Computed values

1. OH-terminated amorphous SiO2 (4.1 OH nm⁻²), Mo(CO)6 adsorbed on a full inhibitor layer of butyltrihydroxysilane (bound by Si(nBu)(OH)3 + H* → SiC4H11O2* + H2O; 2.8 per nm²), less one molecule per cell,, surface cell area 1.45 nm²: transition-state theory on rev-vdW-DF2//r2SCAN+rVV10 (remark: not checked against measurements; one patch of a glass that a learned potential made; the slab has a lower form; with estimated vibrations) activation energy for molecular desorption from the Arrhenius equation at 250 °C 0.54 eV, log10 of the rate constant for non-dissociative desorption in s⁻¹ at 150 °C 9.9, log10 of the rate constant for non-dissociative desorption in s⁻¹ at 250 °C 11.2, log10 of the rate constant for non-dissociative desorption in s⁻¹ at 350 °C 12.0